{"formula": "bismuth at the coincidence-lattice interface of copper (111) with the nitrogen-terminated (0001) face of WC-type TaN", "case": "solute at its lowest-energy site, one per 0.66 nm², with TaN strained -0.6% and -0.6% to fit a 4:3 surface-cell match at 30° rotation", "xc": "DFT-r2SCAN", "remark": "an idealized interface, with no sites tried inside the TaN", "shortest Bi-Cu distance from the solute [Å]": 2.63, "Bader charge of the Bi solute [e]": 0.15, "Voronoi volume of the Bi solute [Å³]": 13.4}
{"formula": "Bi at the Σ11 (113)[1-10] symmetric tilt grain boundary in fcc Cu", "case": "most stable site, one solute atom per 0.85 nm²", "xc": "DFT-r2SCAN", "shortest Bi-Cu distance from the solute [Å]": 2.66, "Bader charge of the Bi solute [e]": 0.14, "Voronoi volume of the Bi solute [Å³]": 14.2}